Simulation summary

| Compound | System | Theory | Remark | Fe-N bond length (avg.) [Å] | Minimum intermolecular C–H distance [Å] | Shortest intermolecular H···H distance [Å] | Shortest intermolecular C···C distance [Å] |
|---|---|---|---|---|---|---|---|
| solid Fe(C8H18N)2 (C8H18N has SMILES CC(C)(C)[N-]C(C)(C)C) | molecular lattice, space group P212121, primitive-cell Z = 4 | rev-vdW-DF2 | the crystal's structure is less sure, from a coarse mesh | 1.875 | 2.77 | 2.26 | 3.55 |